amorphous In-Zn oxide (In:Zn = 2:1), O atom (bonded to 1 In and 3 Zn; 2.74 Å from the defect) at an O vacancy holding one H (charge +1; as H on metal; the missing O was bonded to 1 In and 2 Zn; nearest metals Zn at 1.9 Å, In at 1.9 Å, Zn at 2.4 Å, In at 3.4 Å and In at 3.5 Å) by DFT (r2SCAN) (remark: not checked against measurements; a learned potential made the glass; without the cell's charged background, about 0.2 eV higher per unit of positive charge; with the core hole its sign may differ) -> initial-state O 1s binding-energy shift (relative to its element's mean in the defect-free film) -0.13 eV, initial-state O 1s binding-energy shift (relative to the same atom without the defect) 0.17 eV